Simulation summary

Q: What does rev-vdW-DF2 give for the reaction Ni(CH2CHCH2)(Cp)* → Ni(Cp)* + CH2CHCH2* on Si-terminated NiSi2(111) precovered with 5.2 CH3 per nm² (1.15 nm² of surface per periodic cell) (remark: DFT didn't follow the whole path)?
A: The Ni-C bond length in the transition state (breaking bond) is 2.14 angstrom, the magnitude of the imaginary vibrational wavenumber at the saddle point, slab kept rigid is 43 cm^-1, the total net Bader charge of the adsorbed species in the TS geometry is -0.85 e and the zero-point vibrational energy correction to the forward reaction barrier is -0.08 eV.